Simulation summary

Task: estimate the PBE0-D3(BJ)//ωB97X-D3(BJ) result for gaseous Ir(EtCp)(C2H4) (name: (ethylcyclopentadienyl)(ethylene)iridium) (remark: not checked against measurements).
Answer: vertical ionization energy 6.93 eV, adiabatic ionization energy 6.62 eV, vertical electron affinity 0.52 eV, adiabatic electron affinity 0.80 eV and anion vertical detachment energy 1.10 eV

Q: What does LAK on r2SCAN geometries give for a Ga atom (neighbours O at 1.82, 1.83 and 1.91 Å; nearest metal Ga at 3.07 Å; 1.82 Å from the defect) with the most spin in its sphere at an O vacancy (charge +1; the missing O was bonded to 1 Ga and 2 Zn; nearest metals Ga at 1.8 Å, Zn at 2.0 Å, Zn at 2.3 Å, Ga at 3.2 Å and Ga at 3.5 Å) in amorphous In-Ga-Zn oxide (In:Ga:Zn = 1:4:1) (remark: a learned potential made the glass; this form is never the stable one in HSE06)?
A: The net s spin on the atom (in its PAW sphere) is 0.100 electrons, the net p spin on the atom (in its PAW sphere) is 0.098 electrons and the net d spin on the atom (in its PAW sphere) is 0.004 electrons.

Task: estimate the r2SCAN+rVV10 result for Si(100)-(2×1) passivated with one H per dimer atom (two per dimer) at an adsorbed HCl coverage of 5.1 per nm² (lateral cell area of 1.18 nm²) (remark: a rebuilt layer, which a real surface needn't reach; from a provisional projection).
Answer: mean ICOHP of the intact back bonds to Si before the modification (surface Si bonded to 1 H of the added atoms) -5.46 eV and mean ICOHP of the intact back bonds to Si after the modification (surface Si bonded to 1 H of the added atoms) -5.55 eV

Task: estimate the ωB97X-D3(BJ) result for the pre-reaction complex of the gas-phase protolysis WF$_6$ + HN(CH$_3$)$_2$ → W(N(CH$_3$)$_2$)F$_5$ + HF (2S+1 = 1).
Answer: W-F distance (bond that the reaction breaks) 1.88 Å, W-F Mayer bond order (bond that the reaction breaks) 0.98, H-N distance (bond that the reaction breaks) 1.02 Å, H-N Mayer bond order (bond that the reaction breaks) 0.95, W-N distance (bond that the reaction forms) 2.32 Å and W-N Mayer bond order (bond that the reaction forms) 0.50

Q: What does HSE06 + one-dimensional multiphonon theory give for Sr on Hf's site next to interstitial H in monoclinic HfO2 (space group P21/c) (net spin 1 μB at charge -2 and 0 μB at charge -3) (remark: one charge is never the lowest (negative U); the pair isn't bound at some charges; one vibration describes it poorly; the host also self-traps holes; from an extrapolated curve; other routes probably dominate; near or past the s-wave limit, so it only shows fast capture; depends on where the coupling is taken; such values missed their lab check badly, and real capture can be far faster)?
A: The direct multiphonon capture cross-section at 300 K (hole capture at charge -3) is 2.2e-16 cm², the direct multiphonon capture cross-section at 150 K (hole capture at charge -3) is 1.2e-16 cm², the direct multiphonon capture cross-section at 450 K (hole capture at charge -3) is 5.6e-16 cm², the direct multiphonon capture coefficient at 300 K (hole capture at charge -3) is 1.4e-09 cm³/s and the activation energy of the capture cross-section near 300 K (hole capture at charge -3) is 0.05 eV.

Task: estimate the scalar-relativistic r2SCAN result for the Mn–Ag pair (neutral atoms, isolated) (energetically lowest electronic state obtained).
Answer: energy of the next electron configuration found above the lowest (0.7 Å apart) 0.86 eV, energy of the next electron configuration found above the lowest (0.9 Å apart) 0.92 eV, energy of the next electron configuration found above the lowest (1 Å apart) 0.57 eV, energy of the next electron configuration found above the lowest (1.1 Å apart) 0.11 eV, energy of the next electron configuration found above the lowest (1.2 Å apart) 0.22 eV and energy of the next electron configuration found above the lowest (1.3 Å apart) 0.68 eV

Task: estimate the HSE06 result for Pt_Se in free-standing monolayer 2H-MoSe$_2$.
Answer: most stable charge with Fermi level in mid gap 0.00 e, highest stable charge 0.00 e and lowest stable charge -1 e

Q: What does r2SCAN-D4//ωB97X-D3(BJ) give for the product complex for the gas-phase ligand-exchange reaction HfF$_4$ + Al(C$_2$H$_5$)$_3$ → Hf(C$_2$H$_5$)F$_3$ + Al(C$_2$H$_5$)$_2$F (2S+1 = 1) (remark: not checked against measurements)?
A: The enthalpy at 298 K relative to the separated reactants is -144.0 kJ/mol.

Q: What does PBEsol give for the RP-type layered perovskite Ca$_3$Ti$_2$O$_7$ ((001) film at 0% biaxial strain, space group Cmc21, the ideal Ruddlesden-Popper cell's axes a ≤ b) (remark: not checked against measurements)?
A: The mean polar displacement of Ti along a is 0.049 Å, the mean polar displacement of Ti along b is 0.049 Å and the mean polar displacement of Ti along c is 0.000 Å.

Q: What does HSE06 ΔSCF on r2SCAN+rVV10 geometries give for a C atom (in C4H8O; bonded to 2 H and 2 C; one of 2 alike) of reacted butanal (turned into C5H11O (with CH3 from the slab, on Si)) on (101)-oriented α-cristobalite SiO$_2$ with surface concentrations of 2.4 × 10¹⁴ OSi(CH3)3/cm² and 2.4 × 10¹⁴ OH/cm² (coverage 0.61 × 10¹⁴ cm⁻²) (remark: its lab check passed, but had no case like this; one of several forms of this termination; other products may be lower)?
A: The core-level C 1s binding energy (from the vacuum level of the adsorbate-free surface, calibrated to one measured line) is 289.69 eV.

Task: estimate the r²SCAN result for an Y dopant on a Ta site in ferroelectric LiTaO$_3$ (space group R3c, No. 161).
Answer: Bader charge of the Y atom (defect charge +2) 2.25 e and Bader charge of the Y atom (defect charge -2) 2.24 e

Task: estimate the HISS result for O vacancy in the vicinity of the a-SiO$_2$/a-Hf$_{0.5}$Zr$_{0.5}$O$_2$ interface (5.6 Å deep in amorphous Hf$_{0.5}$Zr$_{0.5}$O$_2$ measured from interface 1, site bonded to 3 Zr atoms, Fermi level at its own VBM, O$_2$ molecules as reservoir) (remark: one site in one model; not converged with the cell's size; not checked against measurements).
Answer: formation energy (charge -1) 11.74 eV

Task: estimate the r²SCAN result for zincblende ZnO with 4.17% Ca cation substitution (unstressed, disorder represented by a single Zn$_{46}$Ca$_2$O$_{48}$ quasirandom cell) (remark: not checked against measurements).
Answer: energy relative to the wurtzite phase 20.4 meV per formula unit

Q: What does r²SCAN give for a Ga atom (bonded to 4 O; 3.04 Å from the defect) at interstitial H (charge +1; as a hydroxyl; nearest metals Zn at 2.3 Å, In at 2.6 Å, In at 2.7 Å, In at 2.7 Å and Zn at 3.0 Å) in amorphous indium gallium zinc oxide with an atomic ratio of In:Ga:Zn = 5:1:3 (remark: not checked against measurements; a learned potential made the glass; without the cell's charged background, about 0.2 eV higher per unit of positive charge; with the core hole its sign may differ)?
A: The initial-state Ga 1s binding-energy shift (relative to its element's mean in the defect-free film) is 0.35 eV and the initial-state Ga 1s binding-energy shift (relative to the same atom without the defect) is 0.15 eV.

Task: estimate the HSE06 result for O vacancy in the vicinity of the a-InGaZnO$_4$/a-SiO$_2$ interface (a-InGaZnO$_4$ side, 1.2 Å from interface 2, site with 3 In nearest neighbors) (remark: one site in one model; a metastable level; the glass itself may hold the carrier; not converged with the cell's size; an unsure charge correction; this method missed its lab check; includes rebonding).
Answer: vertical level above valence band of amorphous InGaZnO4 (charge -1 to -2) 3.47 eV, relaxation energy after the vertical transition (charge -1 to -2) 0.88 eV, vertical level above valence band of amorphous InGaZnO4 (charge -2 to -1) 1.57 eV, relaxation energy after the vertical transition (charge -2 to -1) 1.02 eV and mass-weighted displacement ΔQ between the charge states (-1/-2) 8.1 amu^½ Å

Q: What does HSE06 ΔSCF on r2SCAN+rVV10 geometries give for a Zn atom (bonded to 2 C, and to O of the surface) of intact adsorbed ZnMe2 on surface-hydroxylated (0001) α-Al$_2$O$_3$ (areal density of bridging OH = 15.3 nm⁻²) (coverage 0.73 × 10¹⁴ cm⁻²) (remark: its lab check passed, but had no case like this; its calibration, in a metal, may not carry over)?
A: The core-level Zn 2p3/2 binding energy (from the vacuum level of the adsorbate-free surface, calibrated to one measured line) is 1026.24 eV.

Task: estimate the r2SCAN on r2SCAN+rVV10 geometries result for the reaction Si-N + HCl → Si-Cl + H-N of one molecule with one Si-N bond in amorphous Si$_{40}$O$_{40}$N$_{18}$C$_{10}$H$_{14}$ cell representing SiOCN with 11 at.% H (one typical site, r(Si–N) = 1.72 Å, CN of attacked Si = 2 O + 2 N, CN of leaving N = 3 Si, θ(Si–N–Si) = 122°, 127° from the reacting bond) (remark: barely checked against measurements; the glass is a bond-switching model; probably about 0.2 eV too low, to judge by coupled cluster on molecules; the attacked bond doesn't fully break).
Answer: transition-state energy (relative to the free gas and the empty glass) 1.74 eV and activation barrier (from the molecule's lowest state beside the bond) 0.91 eV

Task: estimate the transition-state theory on rev-vdW-DF2//r2SCAN+rVV10 result for the reaction Ge2H6(g) → GeH3* + GeH3* (dissociative adsorption; the two halves go to facing atoms of two dimer rows) at whichever two nearby dimer atoms give the lowest path (bare Ge and bare Ge) on silicon (001) with a three-layer germanium overlayer and a clean (2×1) surface (2.36 nm² slab cell) (remark: r2SCAN+rVV10 missed its lab check on barriers).
Answer: log10 of the rate constant of crossing the barrier in s⁻¹ (from the adsorbed state, 800 °C) 8.6 and log10 of the rate constant of crossing the barrier in s⁻¹ (from the adsorbed state, 1000 °C) 9.1

Task: estimate the a collision-limit estimate on r2SCAN-D4//PBE0-D3(BJ) result for the gas-phase reaction BH3(NHMe2) → BH3 + HNMe2 (remark: not checked against measurements).
Answer: log10 of an upper bound on the high-pressure rate constant in s⁻¹ (200 °C) 0.6, log10 of an upper bound on the high-pressure rate constant in s⁻¹ (300 °C) 3.6 and log10 of an upper bound on the high-pressure rate constant in s⁻¹ (400 °C) 5.8

Task: estimate the transition-state theory on rev-vdW-DF2//r2SCAN+rVV10 (no better than guessing on published processes) result for the initial uptake of (cyclopentadienyl)tris(dimethylamido)hafnium after the inhibitor 1,2,4-triazole (100 Pa; a layer with a one-molecule gap in each cell wherever it stays) on clean Cu(111) surface versus an a-SiO$_2$ surface with 4.1 OH groups per nm² (precursor partial pressure 10 Pa) (remark: this method missed its lab check on sticking probabilities; first steps on ideal surfaces, not a film's selectivity; one patch of a glass that a learned potential made; the slab has a lower form; this approach missed its lab check on selectivity; uptake on Cu(111) may be too high).
Answer: log10 of the uptake rate on Cu(111) over that on SiO2 (150 °C) -1.5, log10 of the uptake rate on Cu(111) over that on SiO2 (250 °C) -2.5 and log10 of the uptake rate on Cu(111) over that on SiO2 (350 °C) -3.0

Task: estimate the r²SCAN result for an In atom (bonded to 6 O; 3.59 Å from the defect) at an O vacancy holding one H (charge -1; as H on metal; the missing O was bonded to 3 In and 1 Ga; nearest metals Zn at 1.4 Å, In at 1.8 Å, In at 2.3 Å, Ga at 3.0 Å and Ga at 3.5 Å) in InGaZnO$_4$ (amorphous, low density, 5.53 g/cm³) (remark: not checked against measurements; a learned potential made the glass; metals trap two of the electrons, and in HSE06 such forms are almost never as stable as charge +1; includes a lasting rearrangement of the glass; without the cell's charged background, about 0.2 eV higher per unit of positive charge; with the core hole its sign may differ).
Answer: initial-state In 1s binding-energy shift (relative to its element's mean in the defect-free film) -0.27 eV and initial-state In 1s binding-energy shift (relative to the same atom without the defect) -0.03 eV

Q: What does DD-PBE0 give for chlorine interstitial (Cl_i) in a-In-Ga-Zn-O with In:Ga:Zn = 1:2:1 (where the charge -1 state is a chloride ion with Cl bound to one In at 2.57 Å and another at 2.82 Å, Fermi energy at the conduction band edge, relative to half a Cl$_2$ molecule) (remark: a learned potential made the glass; not checked against measurements; one site in one model)?
A: The formation energy (charge -1) is -1.59 eV.

Q: What does r²SCAN give for a Ti dopant on a C site in 4H-SiC (space group P6$_3$mc, No. 186) (4H polytype, hexagonal C site, charge state +2, Ti relaxed off-center, resembling a vacancy-interstitial pair)?
A: The displacement of Ti from the lattice site is 1.55 Å.

Task: estimate the r2SCAN with HSE06 band edges result for a Cr dopant on an In site in InAl$_7$N$_8$ (space group Cm, No. 8) (chemically ordered alloy, μ − μ$_{element}$ = -1.55 eV for Cr and 0 eV for In) (remark: an unsure finite-size correction; not checked against measurements).
Answer: formation energy with Fermi level at valence band top (charge +3) -2.56 eV